Compound, Space group, Case, Functional, Remark, Voronoi spin population of the atom [electrons]
diamond cubic silicon, Fd3̄m, "(B_{Si}–Crᵢ) defect complex, charge 0, spin 5/2, about C3v symmetry, nucleus: Si with 4 Si at 2.36 to 2.41 Å and 1 Cr at 2.79 Å, 2.79 Å from the atom with the most spin, mean of 3 alike", DD-PBE0 on HSE06 geometries, -, 0.063
o-hafnia, Pca2₁, "C_{O} center, charge +1, spin 1/2, on the O site with 4 Hf at a mean 2.18 Å, about C1 symmetry, nucleus: Hf with 7 O at 2.04 to 2.25 Å, 4.52 Å from the atom with the most spin", DD-PBE0 on HSE06 geometries, the electron may be partly the host's own, 0.005
3C-silicon carbide, F4̄3m, "(N_{C}–V_{Si}) defect complex, 3C polytype, charge 0, spin 3/2, about C3v symmetry, nucleus: Si with 4 C at 1.88 to 1.89 Å, 4.61 Å from the atom with the most spin, mean of 6 alike", r2SCAN on HSE06 geometries, a state with opposed spins is lower; not HSE06's ground state, 0.007
alpha-quartz silica, -, "(C_{Si}–C_{Si}) defect complex, charge +1, spin 1/2, about C1 symmetry, nucleus: Si with 4 O at 1.61 Å, 4.11 Å from the atom with the most spin", r2SCAN on HSE06 geometries, -, 0.001